GGA-PBEsol predicts that Cs2LiCrH6 in P-3m1 (on the lattice of Rb2LiCrH6) has a mean distance to the nearest neighbour of 2.001 Å and a mean distance from the Cs site to its 18 nearest neighbours of 3.267 Å.
GGA-PBEsol gives FrLiHgS2 in I-4m2 a volume of 25.5 Å³ per atom.
HSE06+D3 predicts that C52H46S4 in P-1 (remark: doubtful) has an electron effective mass of 2.31 electron masses.
GGA-PBEsol gives Cd2SnSTeSe in Cmcm (on the lattice of Pb2SnSTeSe) a density of states within about 0.4 eV of the Fermi level of 0.254 states/eV per atom.
PET-OMat-S (machine-learned potential) predicts that TaWN2 in P-6m2 (-3.6% biaxial strain in the (0001) plane) has a lowest optical phonon at the zone centre (negative if imaginary) of 121.5 cm⁻¹.
PET-OMat-S (machine-learned potential) predicts that Ni4CoAl5 in P4/mmm has an elastic constant C44 of 123.2 GPa, a Poisson's ratio (Hill average) of 0.299, a longitudinal speed of sound in a polycrystal of 6.595 km/s, a transverse speed of sound in a polycrystal of 3.529 km/s and an elastic Debye temperature of 513.3 K.
optB88-vdW gives Na3Cu3As2Se2S6 in P1 (on the lattice of Na3Cu3P2Se2S6) an electron effective mass of 0.28 electron masses.
r²SCAN+rVV10 predicts that MgCd3SSe3 in P3m1 has a volume of 27.0 Å³ per atom.
GGA-PBEsol predicts that AuRuNiSi3 in Pm has a computed band gap of 0.00 eV.
GW (G0W0 from r²SCAN) gives Sr3ZnS4 in P4/mmm a computed band gap of 2.63 eV.
HSE03 predicts that Y2W in I4/mmm (at 8 GPa) has a density of states within about 0.2 eV of the Fermi level of 1.243 states/eV per atom and a mean Fermi velocity of 3.527 10⁵ m/s.
HSE gives Ba3Sc2Bi4 in C2/m (+0.75% biaxial strain in the (100) plane) a computed band gap of 0.80 eV.
r²SCAN predicts that BaFePtO6 in P-31c (spins alternating (0001) planes) (remark: doubtful: the cells may be in different spin or electronic states, so their differences needn't come from the stated change) has a magnetic moment of 0.11 μB per atom.
GGA-PBEsol predicts that AlAsO4 in C2221 has a transverse speed of sound in a polycrystal of 2.747 km/s and an elastic Debye temperature of 355.0 K.
GGA-PBEsol predicts that ZnPtAg3 in Cm has a density of states within about 0.4 eV of the Fermi level of 0.315 states/eV per atom.
GGA-PBEsol predicts that WSe3O12 in C2 (-1% uniaxial strain along [001]) has a volume of 9.7 Å³ per atom.